Simulation summary

With r2SCAN, we obtain for monoclinic Ni$_{2}$Pt$_{3}$Cu$_{4}$ [C2/m] a nickel 3d occupation number per atom of 8.8, an E$_{F}$-referenced center of mass of the occupied Ni 3d partial DOS of -1.93 eV, a platinum 5d occupation number per atom of 9.2, an E$_{F}$-referenced center of mass of the occupied Pt 5d partial DOS of -3.38 eV, a copper 3d occupation number per atom of 9.8 and an E$_{F}$-referenced center of mass of the occupied Cu 3d partial DOS of -2.57 eV.

With r2SCAN, we obtain for trigonal Ti$_{2}$Fe$_{4}$Ga$_{3}$ [P$\bar{3}$m1] a titanium 3d occupation number per atom of 3.0, an E$_{F}$-referenced center of mass of the occupied Ti 3d partial DOS of -1.77 eV, an iron 3d occupation number per atom of 6.9, an E$_{F}$-referenced center of mass of the occupied Fe 3d partial DOS of -1.94 eV, a gallium 4s occupation number per atom of 1.1 and an E$_{F}$-referenced center of mass of the occupied Ga 4s partial DOS of -7.40 eV.

With r2SCAN, we obtain for monoclinic Cs$_{4}$Rb$_{2}$AuO [Cm] a cesium 5p occupation number per atom of 5.9, an E$_{F}$-referenced center of mass of the occupied Cs 5p partial DOS of -10.37 eV, a rubidium 4p occupation number per atom of 6.0, an E$_{F}$-referenced center of mass of the occupied Rb 4p partial DOS of -13.59 eV, a gold 5d occupation number per atom of 9.9 and an E$_{F}$-referenced center of mass of the occupied Au 5d partial DOS of -4.06 eV.

Calculations on KScGe2Cl8 [P-1] with r²SCAN+rVV10 yield a chlorine 3p occupation number per atom of 5.4 and a normalized first moment of the occupied Cl 3p projected density of states about the VBM of -1.98 eV.

Calculations on tetragonal TaNiPdPt [I$\bar{4}$m2] with r2SCAN yield a tantalum 5d occupation number per atom of 3.9, an E$_{F}$-referenced center of mass of the occupied Ta 5d partial DOS of -3.43 eV, a nickel 3d occupation number per atom of 8.9, an E$_{F}$-referenced center of mass of the occupied Ni 3d partial DOS of -1.65 eV, a palladium 4d occupation number per atom of 9.2 and an E$_{F}$-referenced center of mass of the occupied Pd 4d partial DOS of -3.98 eV.

Calculations on cubic ScRu$_{2}$Ga [Fm$\bar{3}$m] with r2SCAN yield a scandium 3d occupation number per atom of 1.8, an E$_{F}$-referenced center of mass of the occupied Sc 3d partial DOS of -2.10 eV, a ruthenium 4d occupation number per atom of 7.5, an E$_{F}$-referenced center of mass of the occupied Ru 4d partial DOS of -1.77 eV, a gallium 4s occupation number per atom of 1.1 and an E$_{F}$-referenced center of mass of the occupied Ga 4s partial DOS of -7.08 eV.

With r2SCAN, we obtain for orthorhombic PdPt$_{8}$In$_{2}$ [Immm] an indium 5p occupation number per atom of 2.0 and an E$_{F}$-referenced center of mass of the occupied In 5p partial DOS of -4.16 eV.

Calculations on tetragonal Zr$_{5}$SbP$_{2}$ [I4/mcm] with r2SCAN yield a phosphorus 3p occupation number per atom of 3.6 and an E$_{F}$-referenced center of mass of the occupied P 3p partial DOS of -4.13 eV.

With r2SCAN, we obtain for kappa-phase Zr$_{9}$Mo$_{4}$B a zirconium 4d occupation number per atom of 3.0, an E$_{F}$-referenced center of mass of the occupied Zr 4d partial DOS of -1.63 eV, a molybdenum 4d occupation number per atom of 5.3, an E$_{F}$-referenced center of mass of the occupied Mo 4d partial DOS of -2.06 eV, a boron 2p occupation number per atom of 2.7 and an E$_{F}$-referenced center of mass of the occupied B 2p partial DOS of -2.17 eV.

With r2SCAN, we obtain for hexagonal Gd$_{3}$MgAlS$_{7}$ [P6$_{3}$] a gadolinium 5d occupation number per atom of 1.7, a gadolinium 4f occupation number per atom of 7.1, a normalized first moment of the occupied Gd 4f projected density of states about the VBM of -4.44 eV, an aluminum 3p occupation number per atom of 1.6, a sulfur 3p occupation number per atom of 4.8 and a normalized first moment of the occupied S 3p projected density of states about the VBM of -2.04 eV.

With r2SCAN, we obtain for monoclinic BaSc(AsO$_{4}$)$_{2}$ [C2/m] an arsenic 4p occupation number per atom of 1.1, an E$_{F}$-referenced center of mass of the occupied As 4p partial DOS of -4.20 eV, an oxygen 2p occupation number per atom of 5.0 and an E$_{F}$-referenced center of mass of the occupied O 2p partial DOS of -1.94 eV.

Calculations on hexagonal YNiIn [P$\bar{6}$2m] with r2SCAN yield an yttrium 4d occupation number per atom of 2.2, an E$_{F}$-referenced center of mass of the occupied Y 4d partial DOS of -2.05 eV, a nickel 3d occupation number per atom of 8.9, an E$_{F}$-referenced center of mass of the occupied Ni 3d partial DOS of -1.59 eV, an indium 5s occupation number per atom of 1.1 and an E$_{F}$-referenced center of mass of the occupied In 5s partial DOS of -5.89 eV.